crystal	space group	functional	average La-site bond length (first coordination sphere) [Å]
La2B2O4SeS	No. 8	DFT (r2SCAN)	2.746
Sr2La2O2Te3	No. 12	DFT (r2SCAN)	2.125